Computed values

PBEsol run on ordered Cd0.75Zn0.25S (P-43m, No. 215), biaxially strained by +1% in the (001) plane finished: density = 4.722 g/cm³, mean distance to the nearest neighbour = 2.411 Å, shortest distance from Zn to its first shell of neighbours = 2.345 Å, longest distance from Zn to its first shell of neighbours = 2.345 Å, strain normal to the (001) plane = -1.428 %